| Formula | Symmetry | Case | Method | Remark | Minimum local magnetic moment (negative if antiparallel to the largest) [μB] | net total of the atom-resolved magnetic moments (24-atom cell) [μB] |
|---|---|---|---|---|---|---|
| TiN | Fm3̄m, cubic | freestanding nanowire (growth direction [111], diameter 0.63 nm), modeled as a periodic Ti₁₂N₁₂ cell of 24 atoms | r2SCAN | magnetic here, unlike the bulk, perhaps spuriously; another spin state competes | -0.30 | 0.52 |